Calculated properties

FePt2Hg in P4/mmm | PET-OMat-S (machine-learned potential) | volume per atom: 16.2 Å³ per atom